Calculated properties

Q: What does DFT (PBEsol) give for Ti₅Co₆Ir (space group #65) (remark: without LO-TO splitting)?
A: The highest zone-center phonon is 330 cm⁻¹.

Task: estimate the DFT (PBEsol) result for WV₃C₄ (space group #123) (remark: without LO-TO splitting).
Answer: highest zone-center phonon 724 cm⁻¹

Task: estimate the MACE-MPA-0 (machine-learned potential) result for Ti6CuGa2 (space group P-62m) (remark: without LO-TO splitting).
Answer: highest zone-center phonon 233 cm⁻¹

Q: What does MACE-MPA-0 (machine-learned potential) give for SnAgRhHf (space group #216) (remark: without LO-TO splitting)?
A: The highest zone-center phonon is 155 cm⁻¹.

Q: What does PET-OMat-S (machine-learned potential) give for NbV₂CrN₄ (space group #119) (remark: without LO-TO splitting)?
A: The highest zone-center phonon is 584 cm⁻¹.

Q: What does PET-OMat-S (machine-learned potential) give for Mn₁₂Si₅ (space group #155) (remark: without LO-TO splitting)?
A: The highest zone-center phonon is 434 cm⁻¹.

Q: What does PET-MAD-S 1.6 (machine-learned potential) give for MgFr₄P₂ (space group #166) (remark: without LO-TO splitting)?
A: The highest zone-center phonon is 474 cm⁻¹.

Task: estimate the r²SCAN+D3(BJ) result for Pt₃NbS₃Se₅ (space group #156) (remark: without LO-TO splitting).
Answer: highest zone-center phonon 331 cm⁻¹

Task: estimate the PET-MAD-S 1.6 (machine-learned potential) result for Pt₂Fr₂Br₃Cl₃ (space group #166) (remark: without LO-TO splitting).
Answer: highest zone-center phonon 236 cm⁻¹

Q: What does SevenNet-l3i5 (machine-learned potential) give for Al₂Ir₂Fe₂CrTi (space group #115) (remark: not the ground state; without LO-TO splitting)?
A: The highest zone-center phonon is 332 cm⁻¹.

Task: estimate the PET-MAD-S 1.6+D3(BJ) (machine-learned potential) result for GeH₃BrClF (space group #62) (remark: without LO-TO splitting).
Answer: highest zone-center phonon 2212 cm⁻¹

Q: What does PET-OMat-S (machine-learned potential) give for LuAgS2 (space group I41md) (remark: without LO-TO splitting)?
A: The highest zone-center phonon is 287 cm⁻¹.

Q: What does MACE-MPA-0 (machine-learned potential) give for Ru₅Sc₄Y (space group #123) (remark: without LO-TO splitting)?
A: The highest zone-center phonon is 255 cm⁻¹.

Task: estimate the PET-OMAD-S (machine-learned potential) result for Zn2Sb2O7 (space group C2/m) (remark: without LO-TO splitting).
Answer: highest zone-center phonon 897 cm⁻¹

Q: What does DFT (PBEsol) give for CrNbHf₄N₆ (space group #38) (remark: without LO-TO splitting)?
A: The highest zone-center phonon is 689 cm⁻¹.

Task: estimate the DFT (PBEsol) result for TaMoC2 (space group P-6m2) (remark: without LO-TO splitting).
Answer: highest zone-center phonon 723 cm⁻¹

Q: What does SevenNet-l3i5 (machine-learned potential) give for HfAg₃NaTe₄ (space group #215) (remark: without LO-TO splitting)?
A: The highest zone-center phonon is 185 cm⁻¹.

Q: What does PET-MAD-S 1.6 (machine-learned potential) give for TiMgF₆ (space group #163) (remark: without LO-TO splitting)?
A: The highest zone-center phonon is 701 cm⁻¹.

Task: estimate the r2SCAN meta-GGA result for GaSeF (space group #186) (remark: without LO-TO splitting).
Answer: highest zone-center phonon 311 cm⁻¹

Task: estimate the PET-OMAD-S (machine-learned potential) result for Y₄Sb₃Te (space group #25) (remark: without LO-TO splitting).
Answer: highest zone-center phonon 197 cm⁻¹

Task: estimate the HSE06 hybrid DFT result for ScHfNi4Al2 (space group P-6m2) (remark: without LO-TO splitting).
Answer: highest zone-center phonon 353 cm⁻¹

Task: estimate the HSE06 hybrid DFT result for Al₂W₂Ti (space group #127) (remark: without LO-TO splitting).
Answer: highest zone-center phonon 534 cm⁻¹

Task: estimate the rVV10 result for CH3N3O2Se (space group P-1) (at 4 GPa) (remark: without LO-TO splitting).
Answer: highest zone-center phonon 3128 cm⁻¹

Task: estimate the SevenNet-0 (machine-learned potential) result for Pb₂PtLa (space group #129) (remark: doubtful: it relaxed to a cell whose proportions differ from the given one's by over 8%; without LO-TO splitting).
Answer: highest zone-center phonon 108 cm⁻¹

Q: What does rVV10 give for C₂H₄O₂SSe (space group #7) (at 6 GPa) (remark: without LO-TO splitting)?
A: The highest zone-center phonon is 3169 cm⁻¹.

Q: What does PET-OMAD-S (machine-learned potential) give for Ga2Al4N3P3 (space group Cm) (remark: without LO-TO splitting)?
A: The highest zone-center phonon is 690 cm⁻¹.

Q: What does PET-MAD-S 1.6 (machine-learned potential) give for Sn5STe4 (space group C2/m) (remark: without LO-TO splitting)?
A: The highest zone-center phonon is 131 cm⁻¹.

Task: estimate the MACE-MPA-0 (machine-learned potential) result for CuY₃O₆ (space group #2) (remark: without LO-TO splitting).
Answer: highest zone-center phonon 597 cm⁻¹

Task: estimate the PET-OMAD-S (machine-learned potential) result for BaTiIrGa (space group F-43m) (remark: without LO-TO splitting).
Answer: highest zone-center phonon 180 cm⁻¹

Task: estimate the PET-MAD-S 1.6 (machine-learned potential) result for PtTiSi₂ (space group #47) (remark: doubtful: it relaxed to a cell whose proportions differ from the given one's by over 8%; without LO-TO splitting).
Answer: highest zone-center phonon 333 cm⁻¹

Task: estimate the MACE-MPA-0 (machine-learned potential) result for Ge₇Si₆C (space group #160) (remark: without LO-TO splitting).
Answer: highest zone-center phonon 612 cm⁻¹

Task: estimate the DFT (PBEsol) result for Hg₃Pb₂Te₅ (space group #119) (remark: without LO-TO splitting).
Answer: highest zone-center phonon 129 cm⁻¹